CaH2PbO2Br2 (Cm) | GGA-PBEsol | lowest q = 0 optical phonon frequency ν_opt (minus sign if imaginary) 54.13 cm^-1
K2CdSiTe4 (I-42m) | GGA-PBEsol | lowest q = 0 optical phonon frequency ν_opt (minus sign if imaginary) 40.08 cm^-1
Sr2PbSnO6 (P21/c) | GGA-PBEsol | lowest q = 0 optical phonon frequency ν_opt (minus sign if imaginary) 77.12 cm^-1
HfAgZn (I4mm) | PET-OMAD-S (machine-learned potential) | lowest q = 0 optical phonon frequency ν_opt (minus sign if imaginary) 105.3 cm^-1
CuIn2Se3Cl (Cm) | SevenNet-l3i5 (machine-learned potential) | lowest q = 0 optical phonon frequency ν_opt (minus sign if imaginary) 39.58 cm^-1
BaPdO3 (P63mc) | GGA-PBEsol | lowest q = 0 optical phonon frequency ν_opt (minus sign if imaginary) 82.32 cm^-1
Cr3CN (Cmcm) | GGA-PBEsol | lowest q = 0 optical phonon frequency ν_opt (minus sign if imaginary) 117.7 cm^-1
Ag2GeS2Se (Cmc21) | GGA-PBEsol | lowest q = 0 optical phonon frequency ν_opt (minus sign if imaginary) 27.68 cm^-1
FeIr3Zn2 (Cmmm) | GGA-PBEsol | lowest q = 0 optical phonon frequency ν_opt (minus sign if imaginary) 42.65 cm^-1
MoRu3Ni2 (Amm2) | PET-OMat-S (machine-learned potential) | lowest q = 0 optical phonon frequency ν_opt (minus sign if imaginary) 109.1 cm^-1
La3Ag2Zn (P4/mmm) | GGA-PBEsol | lowest q = 0 optical phonon frequency ν_opt (minus sign if imaginary) 52.00 cm^-1
Fr2AgAuCl6 (I4/mmm) | GGA-PBEsol | lowest q = 0 optical phonon frequency ν_opt (minus sign if imaginary) 32.41 cm^-1
FeCo4Ni3 (R3m) | MACE-MPA-0 (machine-learned potential) | lowest q = 0 optical phonon frequency ν_opt (minus sign if imaginary) 53.88 cm^-1
half-Heusler HfRhAs (F-43m) | GGA-PBEsol | lowest q = 0 optical phonon frequency ν_opt (minus sign if imaginary) 178.2 cm^-1
MoPd5 (P-62m) | PET-OMAD-S (machine-learned potential) | lowest q = 0 optical phonon frequency ν_opt (minus sign if imaginary) 113.0 cm^-1
Rb3Cd2Cl7 (I4/mmm) | GGA-PBEsol | lowest q = 0 optical phonon frequency ν_opt (minus sign if imaginary) 26.51 cm^-1
WRh2Co (Ama2) | GGA-PBEsol | lowest q = 0 optical phonon frequency ν_opt (minus sign if imaginary) 100.4 cm^-1
V9Cu (Cmmm) | GGA-PBEsol | lowest q = 0 optical phonon frequency ν_opt (minus sign if imaginary) 42.70 cm^-1
Ti5MoRu4 (P4/mmm) | MACE-MPA-0 (machine-learned potential) | lowest q = 0 optical phonon frequency ν_opt (minus sign if imaginary) 60.52 cm^-1
Ti3Mo2 (R-3m) | MACE-MPA-0 (machine-learned potential) | lowest q = 0 optical phonon frequency ν_opt (minus sign if imaginary) 167.6 cm^-1
BaNb2O6 (Pbam) | GGA-PBEsol | lowest q = 0 optical phonon frequency ν_opt (minus sign if imaginary) 37.85 cm^-1
CaPd4Bi2 (P42/mnm) | GGA-PBEsol | lowest q = 0 optical phonon frequency ν_opt (minus sign if imaginary) 26.00 cm^-1
RuRh2NiAl4 (P4mm) | SevenNet-0 (machine-learned potential) | lowest q = 0 optical phonon frequency ν_opt (minus sign if imaginary) 69.70 cm^-1
LaSc2Ga2 (I4/mmm) | PET-OMAD-S (machine-learned potential) | lowest q = 0 optical phonon frequency ν_opt (minus sign if imaginary) 79.20 cm^-1
Co2Pd2Ni (I4mm) | EAM (force field) | lowest q = 0 optical phonon frequency ν_opt (minus sign if imaginary) 97.72 cm^-1
Sr2Ag2In (C2/c) | GGA-PBEsol | lowest q = 0 optical phonon frequency ν_opt (minus sign if imaginary) 60.74 cm^-1
ScAg2Zn (P4mm) | GGA-PBEsol | lowest q = 0 optical phonon frequency ν_opt (minus sign if imaginary) 117.2 cm^-1
ZrSnSe4 (Pmn21) | rVV10 | lowest q = 0 optical phonon frequency ν_opt (minus sign if imaginary) 18.03 cm^-1
BaCaZnBi2 (Cmc21) | PET-OMat-S (machine-learned potential) | lowest q = 0 optical phonon frequency ν_opt (minus sign if imaginary) 40.04 cm^-1
CaAlF6 (Fm-3m) | SevenNet-0 (machine-learned potential) | lowest q = 0 optical phonon frequency ν_opt (minus sign if imaginary) -50.81 cm^-1
Sr3In2As4 (C2/m) | SevenNet-l3i5 (machine-learned potential) | lowest q = 0 optical phonon frequency ν_opt (minus sign if imaginary) 51.87 cm^-1
Hf4MoPd (P4/mmm) | GGA-PBEsol | lowest q = 0 optical phonon frequency ν_opt (minus sign if imaginary) 37.64 cm^-1